## tetragonal Pb2TiTaO6 (space group I4/m, #87)
GGA-PBEsol results
crystallographic density Dx: 9.710 g/cm³
average nearest-neighbor distance ⟨dNN⟩: 2.132 Å
cell parameter a: 5.621 Å
cell parameter along the c axis: 8.002 Å
average of the 8 shortest interatomic distances from the Pb site: 2.748 Å

## rhombohedral SrAg4SbBi (space group R3m, #160)
GGA-PBE results
remark: doubtful: it includes the strain energy of another functional's geometry
E_form: -0.24 eV per atom